Within r2SCAN, the neutral Ti self-interstitial in Ti6CuAl (P-6m2) (24-atom cell) is found to have a largest host-atom relaxation distance of 0.746 Å.
Neutral antisite Y on the Mg sublattice in Mg3Y3PtCuZn (P3) (27-atom cell, from the pure elements) was studied in PBEsol, where its formation enthalpy equals 0.48 eV.
A neutral Co-on-Ir antisite in W2IrCo (P4/mmm) (32-atom cell) was studied in r2SCAN, where its electronic density of states near the Fermi level (within about 0.4 eV) equals 0.546 states/eV per atom.
Within HISS, substitutional Cu on the Pd site in Pd2Sn4Sb (R-3m) (1 in 8) is found to have an electronic density of states near the Fermi level (within about 0.4 eV) of 0.345 states/eV per atom.
A (001)-oriented surface of TiNb2Ge6 (C222) (20.3 Å film) was studied in r2SCAN+SOC (remark: doubtful: it includes the strain energy of another functional's geometry), where its surface energy equals 1.95 J m-2.
Within r2SCAN, substitutional Li on the Pd site in Y2Pd2In (P4/mbm) (1 in 12) is found to have a unit-cell parameter a of 7.750 Å, a c-axis length of 3.681 Å, an average bond length at the dopant site (9 nearest neighbors) of 2.991 Å and a volumetric strain based on volume per atom of 0.592 %.
AgCu5 (Cmmm) was studied in WC, where its electronic density of states near the Fermi level (within about 0.4 eV) equals 0.285 states/eV per atom.
Within r2SCAN-L, substitutional Mo on the Y site (12-fold site) in YSi3 (I4/mmm) (1 in 8) (remark: doubtful: it includes the strain energy of another functional's geometry) is found to have an energy of substitution of 3.37 eV.
Ti7BiGa4N4 (P-6m2) (middle pair) was studied in PET-OMAD-S (machine-learned potential), where its energy of the pair relative to the two isolated defects equals -0.381 eV.
Within EAM (force field), Ti4Fe (I4/m) is found to have a cell volume per atom of 16.2 Å³/atom.
Within HSE06, substitutional Zn on the Cd site in CdHg3STe3 (Amm2) (1 in 4) is found to have an energy of substitution of 0.17 eV.
Fe8Co2Si (C2/m) was studied in OFR2 (remark: doubtful: it includes the strain energy of another functional's geometry), where its formation energy from the elements equals -0.10 eV/atom.
Within LDA+U+SOC, tetragonal yttrium dicarbide is found to have an electronic density of states near the Fermi level (within about 0.4 eV) of 0.257 states/eV per atom.
Substitutional Re on the Mn site (site 1 of 2) in Ti4Mn3Rh (Pmmm) (1 in 12) was studied in MACE-MPA-0 (machine-learned potential), where its energy of substitution equals 0.14 eV.
Substitutional Pb on the In site (site 2 of 2) in In2Al2BAs5 (R3m) (1 in 8) was studied in HSE06, where its calculated energy gap between occupied and unoccupied states equals 0.000 eV.
Within TASK, Hf2SnSSe5 (P3m1) is found to have a calculated maximum gap around the Fermi energy of 1.236 eV and a calculated energy gap between occupied and unoccupied states of 1.236 eV.
Within rSCAN, Zr3Ir (Pm-3n) (remark: doubtful: it includes the strain energy of another functional's geometry) is found to have a formation energy from the elements of -0.48 eV/atom.
A sheet of WReS4 (Pmmn) (1 layer) was studied in HSE06, where its work function φ equals 4.43 eV.
Within HSE06, a (110)-oriented surface of Pt5Au (P4/mmm) (5.9 Å film) (remark: doubtful) is found to have an electronic density of states near the Fermi level (within about 0.2 eV) of 0.787 states/eV per atom.
Within r2SCAN, CsKAs2F8 (C2) is found to have a D_calc of 3.496 g/cm3, an average nearest-neighbour interatomic distance of 2.010 Å, a unit-cell parameter a of 12.31 Å, a lattice parameter b of 4.574 Å, a c-axis length of 8.221 Å and a ∠(a, c) of the conventional cell of 103.5 degrees.
Ag5AuCu10 (Immm) was studied in r2SCAN, where its electronic density of states near the Fermi level (within about 0.4 eV) equals 0.264 states/eV per atom and its ΔH_mix relative to Au3Cu5 (Cmmm) and Ag3Cu5 (Cmmm) equals -0.790 meV per atom.
A neutral Ni-on-As antisite (site 2 of 3) in Ca2Pd3NiAs4 (P-4m2) (30-atom cell, from the pure elements) was studied in r2SCAN, where its formation enthalpy equals 0.70 eV.
Within r2SCAN, substitutional Ge on the Ga site (next to 2 As and 2 P) in Ga3Al2P2As3 (C2) (8.33% Ge) is found to have a unit-cell parameter a of 12.54 Å, a lattice parameter b of 5.595 Å, a c-axis length of 8.840 Å, an average bond length at the dopant site (4 nearest neighbors) of 2.471 Å and a volumetric strain based on volume per atom of 0.547 %.
Within MS-B86bl, a (010)-oriented surface of AgSn5 (Cmmm) (14.7 Å film) (remark: doubtful) is found to have an electronic density of states near the Fermi level (within about 0.2 eV) of 0.460 states/eV per atom.